At the r2SCAN ΔSCF level, an O atom (neighbours Zn at 1.97 Å (which has 4 O), Zn at 2.04 Å (4 O), In at 2.09 Å (5 O), In at 2.33 Å (6 O); 2.45 Å from the defect) at an O vacancy (charge 0; the missing O was bonded to 1 Ga and 3 Zn; nearest metals Ga at 1.4 Å, Zn at 1.7 Å, Zn at 1.8 Å, Zn at 2.5 Å and Zn at 3.5 Å) in amorphous oxide with a metal composition of In:Ga:Zn = 1:3:6 (remark: not checked against measurements; a learned potential made the glass) shows a core-level O 1s binding-energy shift (relative to its element's mean in the defect-free film) of -0.02 eV.

According to r2SCAN meta-GGA, Ge-doped cubic SrTiO3 (Pm-3m) with 6.25% of the Ti sites substituted (1.0×10²¹ cm⁻³) (periodic array of neutral dopants, at the undoped r2SCAN lattice, site symmetry m-3m) (remark: not checked against measurements) has a mean nearest-neighbor distance of Ge of 1.910 Å, a displacement of Ge from the lattice site of 0.00 Å and a mean nearest-neighbor distance of the replaced atom in the undoped host of 1.953 Å.

According to RPBE on r2SCAN geometries, platinum interstitial migration in tetragonal Ta4N5 (space group I4/m, tetragonal) (remark: not checked against measurements) has a migration barrier (along [001]) of 4.02 eV, a upper bound on the migration barrier (in all three dimensions) of 4.03 eV and a solution energy at the highest saddle (against bulk Pt) of 8.64 eV.

At the transition-state theory on r2SCAN+rVV10 level, the reaction Ge-Se + H2O → Ge-OH + H-Se of one molecule with one Ge-Se bond in non-crystalline GeSe (single bond of length 2.43 Å chosen for a low saddle-point energy, nearest neighbours 2 Se and 2 Ge for the attacked Ge and 2 Ge for the leaving Se, angle at the latter 94°) (remark: not checked against measurements; a learned potential made the glass; the highest of 2 saddles; no tunnelling or back reaction) shows a log10 of the prefactor in s⁻¹ (including the zero-point term, 25 °C) of 14.2, a log10 of the rate constant in s⁻¹ (once the molecule is beside the bond, 400 °C) of 8.0, a log10 of the rate per bond in s⁻¹ (in equilibrium with the gas at 1 bar, 400 °C) of 2.1, a log10 of the prefactor in s⁻¹ (including the zero-point term, 400 °C) of 13.1, a log10 of the rate constant in s⁻¹ (once the molecule is beside the bond, 900 °C) of 9.8 and a log10 of the rate per bond in s⁻¹ (in equilibrium with the gas at 1 bar, 900 °C) of 3.4.

At the HSE06 hybrid DFT level, La on Si's site in Si2CN4 (space group Aea2) (remark: the carriers may be the host's own; less sure for a partly filled d or f shell; the host's gap may be too narrow; not checked against measurements) shows a transition level above valence band (0/-1) of 1.13 eV and a transition level below conduction band (0/-1) of 4.65 eV.

According to LAK on r2SCAN geometries, an O atom (bonded to 3 Ga at 1.83 to 2.00 Å) in amorphous Ga2O3 (defect-free, quenched sample 8) (remark: such values missed their lab check; a learned potential made the glass) has a quadrupole coupling C_Q of ¹⁷O of 4.98 MHz.

According to DFT (PBEsol), Sb at the Σ13 (320)[001] symmetric tilt grain boundary in fcc Cu (one impurity atom per 0.69 nm²) (remark: the same calculation in r2SCAN missed its lab check) has a segregation energy from a substitutional site in bulk Cu (negative if bound) (most stable site) of -0.99 eV.

According to harmonic transition-state theory on RPBE//rev-vdW-DF2, the elementary step CH3OH* → CH2OH* + H* on EtCp-covered Mo(110) (2.3 EtCp nm⁻²) (1.75 nm² surface supercell) (remark: the reactant is unbound in this method, so this means little) has a log10 of the forward rate constant in s⁻¹ (200 °C) of 1.2, a log10 of the forward rate constant in s⁻¹ (300 °C) of 3.0 and a log10 of the forward rate constant in s⁻¹ (400 °C) of 4.2.

At the TASK on r2SCAN geometries level, InSb (F-43m) with Hg replacing 3.12% of the In atoms (4.5×10²⁰ cm⁻³) (periodic dopant array, charge state q = 0, cell fixed to the undoped r2SCAN+rVV10 lattice, no SOC) (remark: not checked against measurements) shows a Fermi level below the valence band edge (undoped host with as many holes in rigid bands) of 0.210 eV and a density of states at the Fermi level (undoped host with as many holes in rigid bands) of 3.4e+21 per eV per cm³.

At the RPBE//rev-vdW-DF2 level, the reaction CNH2* → CNH* + H* on Co/Si-terminated CoSi2(110) shows an activation barrier from the adsorbed reactant of 1.23 eV.

At the HSE06 on r2SCAN geometries level, an O atom (bonded to 2 Ga and 1 Zn; 2.42 Å from the defect) at interstitial H (charge -1; as H on metal; nearest metals Zn at 1.6 Å, Ga at 2.1 Å, Ga at 2.4 Å, Zn at 3.0 Å and Zn at 3.1 Å) in amorphous Ga-Zn oxide (Ga:Zn = 1:1) (remark: such values missed their lab check; a learned potential made the glass; usually not the lowest form at this charge) shows a quadrupole coupling C_Q of ¹⁷O of -4.65 MHz.

At the PBEsol on HSE06 geometries level, Os on Ti's site in tetragonal SrTiO3 (space group I4/mcm) (charge +3, spin 1/2, about C1 symmetry, nucleus: O with 2 Ti at 1.89 to 2.02 Å and 4 Sr at 2.74 to 2.78 Å, 4.35 Å from the atom with the most spin) (remark: some of the distortion may be the host's own) shows an isotropic ¹⁷O hyperfine coupling a of -1.05 MHz, an axial ¹⁷O hyperfine coupling b (A∥ = a + 2b) of -1.61 MHz, a quadrupole coupling eQVzz/h of ¹⁷O of -0.48 MHz and a net spin on the atom (in its Voronoi cell) of 0.010 electrons.

At the DFT (PBEsol) level, the Σ11 (113)[1-10] symmetric tilt grain boundary in fluorite NiSi2 (uniaxial strain along the GB normal at 0 K with no lateral strain, 42-site bicrystal supercell, shortest dimension 3.8 Å, 12 Å between GBs, E_cut = 450 eV, zero strain at the clean bicrystal length, positive in tension) (remark: a rearranged structure's, as it has already given way in part) shows a normal stress (at 13.5% strain) of 19.6 GPa and a normal stress (at 14.25% strain) of 20.2 GPa.

According to HSE06 hybrid DFT, the beryllium-vacancy pair (Be_Ga–Va_As) in GaAs (charge -1, spin 1/2, about Cs symmetry, nucleus: As with 4 Ga at 2.45 to 2.49 Å, 2.49 Å from the atom with the most spin) (remark: this charge is never the stable one; the isotropic part lacks core polarization; in a test radical the isotropic part was over 25% off the all-electron value) has a principal ⁷⁵As hyperfine value (smallest in size) of 109 MHz, a principal ⁷⁵As hyperfine value (middle in size) of 112 MHz and a principal ⁷⁵As hyperfine value (largest in size) of 159 MHz.

At the DD-PBE0 on HSE06 geometries level, the carbon interstitial (C_i) in Ge (at the measured lattice, charge +1, spin 1/2, about C2v symmetry, nucleus: Ge with 1 C at 1.95 Å and 3 Ge at 2.43 to 2.55 Å, 1.95 Å from the atom with the most spin, mean of 2 alike) (remark: the isotropic part lacks core polarization) shows an isotropic ⁷³Ge hyperfine coupling a of 6.86 MHz and an axial ⁷³Ge hyperfine coupling b (A∥ = a + 2b) of 0.41 MHz.

According to r2SCAN on r2SCAN+rVV10 geometries, a surface O atom (bonded to 2 H and Ta; donating an H bond to Br; 2.0 Å below the adsorbate-free surface's top heavy atom) beside reacted HBr (split into Br (on Ta) and H (on O)) on amorphous Ta2O5 with 4.7 OH per nm² (coverage 0.79 per nm²) (remark: one small patch, and a learned potential made the glass; the surface is metastable, as it has a lower form; other products may be lower) has a Bader charge of O (ground state) of -1.29 e and a Bader charge of O (with the core hole, counting its charge) of -1.05 e.